First-principles data

α-Al2O3 (R-3c), Co on Al's site, charge -1, 3 unpaired electrons, no free-carrier scattering, 1e20 defects/cm³ by PBEsol (partly with r²SCAN force constants) + T-matrix and Boltzmann transport (remark: the same calculation in r2SCAN missed its lab check on dopants that give free carriers; the defect's scattering is probably a little low; leaves out scattering by the defect's spin or reorientation) -> mean phonon-defect scattering rate (2 THz) 0.33 ns⁻¹, mean phonon-defect scattering rate (3 THz) 2.3 ns⁻¹, mean phonon-defect scattering rate (4 THz) 14 ns⁻¹, mean phonon-defect scattering rate (6 THz) 140 ns⁻¹, mean phonon-defect scattering rate (8 THz) 96 ns⁻¹, mean phonon-defect scattering rate (12 THz) 100 ns⁻¹
solution-phase reaction HF + GeH2(OH)(GeH3) → H2 + GeHF(OH)(GeH3) (solvent: water), 1 M in pure H2O, no dissociation, no explicit solvent waters by r²SCAN-D4/SMD//B3LYP-D4 (remark: checked against only a few measurements; the continuum hydrates HF too weakly) -> Gibbs energy of reaction at 25 °C -58.4 kJ/mol
CH4 adsorbed on amorphous SiO2 with 2.1 OSiMe3 and 2.1 OH per nm², coverage 0.69 per nm², intact by r²SCAN+rVV10 (remark: not checked against measurements; one small patch, and a learned potential made the glass; the surface is metastable, as it has a lower form) -> adsorption energy (negative if bound) -0.19 eV
low-density a-InGaZnO4 (ρ = 5.24 g/cm³), O atom (bonded to 1 In and 2 Ga at 1.86 to 2.17 Å), pristine structure from quench run 3 by HSE06 on r²SCAN geometries (remark: such values missed their lab check; a learned potential made the glass) -> quadrupole coupling C_Q of ¹⁷O 3.06 MHz
gas-phase dissociative electron attachment e⁻ + As(SiMe3)Cl2 → AsCl2⁻ + SiMe3 by CCSD(T)//ωB97X-D3(BJ) (remark: not checked against measurements; a ground state's spin is unsure) -> thermochemical threshold energy at 0 K 0.97 eV
amorphous In-Ga-Zn-O (In:Ga:Zn = 4:2:3), Zn atom (bonded to 4 O; to 5 O without the defect; 3.41 Å from the defect) at an O vacancy (charge +2; the missing O was bonded to 2 In and 1 Zn; nearest metals Zn at 2.0 Å, In at 2.4 Å, In at 2.6 Å, In at 3.1 Å and Zn at 3.1 Å) by r²SCAN (remark: not checked against measurements; a learned potential made the glass; without the cell's charged background, about 0.2 eV higher per unit of positive charge; with the core hole its sign may differ) -> initial-state Zn 1s binding-energy shift (relative to its element's mean in the defect-free film) 0.50 eV, initial-state Zn 1s binding-energy shift (relative to the same atom without the defect) 0.11 eV
interstitial F atom in the subsurface layers of the Al/Ir-terminated IrAl(110) slab, F areal density 2.0 nm⁻², energetically preferred site between 2.15 and 4.3 Å deep by RPBE on rescaled rev-vdW-DF2 geometries (remark: the same calculation in rev-vdW-DF2 missed its lab check on pure metals; reference state: has an imaginary mode, so a lower structure may lie near) -> energy relative to F on the surface 5.55 eV
hexagonal molybdenum phosphide (MoP) (P-6m2), freestanding (0001) thin film (t = 1.11 nm), 7-atomic-layer slab, Mo termination on both surfaces, ordered N overlayer adsorbed on the upper one at a coverage of 5.5 atoms/nm² by PBEsol + non-self-consistent spin-orbit coupling on rescaled r²SCAN geometries -> density of states at the Fermi level (per atom of the conductor) 0.708 states/(eV atom)
AlEt3 adsorbed on Ru(0001), with a quarter layer of O in hcp hollows (2×2), coverage 0.99 × 10¹⁴ cm⁻², molecular state by rev-vdW-DF2 -> shortest bond from adsorbate Al to surface O 1.89 Å
hexagonal Re (P6_3/mmc), vacancy-mediated Co diffusion, substitutional on the Re site, paired with V_Re by optB86b-vdW on r²SCAN geometries (remark: the same calculation in r2SCAN missed its lab check on differences between solutes) -> activation energy of diffusion with equilibrium vacancies 5.22 eV, activation energy of diffusion at a fixed vacancy concentration 1.88 eV
gas-phase reaction La(dmp)3 → La(dmp)2 + dmp, dmp: 3-dimethylaminopropyl by a collision-limit estimate on r²SCAN-D4//PBE0-D3(BJ) (remark: not checked against measurements; the functionals disagree widely) -> log10 of an upper bound on the high-pressure rate constant in s⁻¹ (200 °C) -9.8, log10 of an upper bound on the high-pressure rate constant in s⁻¹ (300 °C) -4.2, log10 of an upper bound on the high-pressure rate constant in s⁻¹ (400 °C) -0.4
cubic Si (Fd-3m), O interstitial at the perfect 60° dislocation, Burgers vector 1/2⟨110⟩, line along ⟨110⟩, glide plane (111), core structure: glide set, with a 5/7 ring and its core atoms paired along the line, one defect per 15.4 Å of line by HSE06 on r²SCAN geometries (remark: the same calculation in r2SCAN missed its lab check) -> binding energy to the dislocation (positive if they attract, Fermi level 0.23 eV above the valence band) 1.46 eV, binding energy to the dislocation (positive if they attract, Fermi level 0.73 eV above the valence band) 1.46 eV
hydroxylated monoclinic ZrO2 (-111) surface with a bridging OH density of 4.5 nm⁻², reaction O-H* + Ru(EtCp)2 → O-Ru(EtCp)* + EtCpH (Ru(EtCp)2 = bis(ethylcyclopentadienyl)ruthenium) at a full inhibitor layer of butanal (bound by butanal + H* → C4H9O*; 3.0 per nm²), cell footprint 1.33 nm² by r²SCAN+rVV10 (remark: not checked against measurements; from a constrained structure, not a true saddle) -> transition-state energy (relative to the separated reactants) 3.20 eV, activation barrier (from the adsorbed state) 3.92 eV, shift of the transition-state energy by the inhibitor (inhibited less uninhibited surface, each at its best site) 2.41 eV
InP (F-43m), As on In's site at the intrinsic stacking fault on (111), charge 0 by PBEsol on rescaled r²SCAN geometries (VASP) (remark: not checked against measurements) -> segregation energy (on the site nearest the fault plane, negative if bound) -0.074 eV
Re3B (Cmcm) by HSE06 (remark: not checked against measurements; the lattice has imaginary phonons at 295 K in one or more functionals) -> ballistic conductance per area (across the (001) plane) 0.831 ×10¹⁵ S/m², ballistic conductance per area (across the (100) plane) 0.907 ×10¹⁵ S/m², ballistic conductance per area (across the (010) plane) 0.523 ×10¹⁵ S/m², ballistic conductance per area (across the (110) plane) 0.886 ×10¹⁵ S/m², ballistic conductance per area (across the (101) plane) 0.921 ×10¹⁵ S/m², ballistic conductance per area (across the (011) plane) 0.762 ×10¹⁵ S/m²
coherent Ru/Co(110) film-substrate system with Ru strained to an fcc Co substrate by RPBE (remark: the same calculation in r2SCAN+rVV10 missed its lab check on wetting) -> energy per atom to add monolayer 1 from the unstrained bulk metal (negative if it wets) 0.56 eV, energy per atom to add monolayer 2 from the unstrained bulk metal 0.38 eV, energy per atom to add monolayer 3 from the unstrained bulk metal 0.54 eV, change in surface energy from the first monolayer, against the bulk metal 0.99 J/m², binding energy per atom of the first monolayer against free atoms (positive if bound) 5.42 eV, energy per atom to bury the first monolayer under the substrate's top layer -0.03 eV
Cl-terminated (-111) surface of monoclinic HfO2 with 9.2 Cl atoms per nm², reaction Hf* + NH3(g) → Hf(NH3)* at a top Hf atom (originally bonded to 4 O and 3 Cl), simulation cell with a 1.31 nm² cross-section parallel to the surface by r²SCAN+rVV10 (remark: not checked against measurements; includes the strain of a crowded layer; may include a rearrangement of the surface) -> reaction energy of the ligand's uptake -1.54 eV
gaseous CF2ClCF2Cl, name: 1,2-dichlorotetrafluoroethane by ωB97M-V//ωB97X-D3(BJ) (remark: not checked against measurements) -> adiabatic electron affinity (the anion is much stretched) 0.72 eV, anion vertical detachment energy (the anion is much stretched) 3.10 eV
gaseous POF2, name: difluorooxophosphorus by binary-encounter-Bethe (BEB) theory on Hartree-Fock orbitals with an ωB97M-V threshold (remark: not checked against measurements) -> total electron-impact ionization cross section at 100 eV 5.39 Å², total electron-impact ionization cross section at 200 eV 4.89 Å², total electron-impact ionization cross section at 500 eV 3.19 Å², total electron-impact ionization cross section at 1000 eV 2.02 Å²
beta-Ga2O3, missing Ga atom, charge +2, spin 3/2, on the Ga site with 4 O at a mean 1.84 Å, about C1 symmetry, nucleus: Ga with 6 O at 1.85 to 2.22 Å, part of the defect, 3.5 Å from the atom with the most spin by HSE06 (remark: a lower, rearranged state exists; the state is in doubt; the ground state is unsure; the isotropic part lacks core polarization) -> isotropic ⁶⁹Ga hyperfine coupling a -39.6 MHz, axial ⁶⁹Ga hyperfine coupling b (A∥ = a + 2b) -0.88 MHz
clean (100)-oriented TiN surface, reaction [C4H9O3P]H* + Ru(EtCp)2 → [C4H9O3P]Ru(EtCp)* + EtCpH (Ru(EtCp)2 = bis(ethylcyclopentadienyl)ruthenium) at a full inhibitor layer of butylphosphonic acid (bound by BuPO3H2 → PC4H10O3* + ½ H2; 5.6 per nm²), less one molecule per cell,, 1.78 nm² periodic slab, gas held at 10 Pa by transition-state theory on optB88-vdW//r²SCAN+rVV10 (remark: not checked against measurements; from a constrained structure, not a true saddle; the final products' energy is unknown; with estimated vibrations) -> log10 of the net rate per site in s⁻¹, ignoring competing reactions (150 °C) -70.5, log10 of the net rate per site in s⁻¹, ignoring competing reactions (250 °C) -57.2, log10 of the net rate per site in s⁻¹, ignoring competing reactions (350 °C) -48.1
Co_6 cluster on a 1T-HfS2 monolayer, most stable cluster geometry obtained, surface reaction not included by rev-vdW-DF2 (remark: the same calculation in r2SCAN+rVV10 missed its lab check; a larger cell may hold a lower, longer shape; rests on an intact structure that is metastable against reacting with the surface; the program warned about an electronic state; the flat form isn't level) -> energy to detach one atom as an isolated adatom -0.65 eV
HBr adsorbed on the bare (111) facet of Pd, coverage 0.95 per nm², reacted: split into Br (on Pd) and H (on Pd), 1 Br-H bond opened by r²SCAN+rVV10 (remark: this method missed its lab check) -> reactive adsorption energy from the gas (negative if exothermic) -2.33 eV
isolated Pt atom on a suspended pristine 1H-MoSe2 monolayer by r²SCAN+rVV10 (remark: this method missed its lab check; the top is a crossing of two electronic states) -> energy relative to the free atom (at the transition state for passing through) -0.72 eV, energy relative to bulk Pt (at the transition state for passing through) 5.39 eV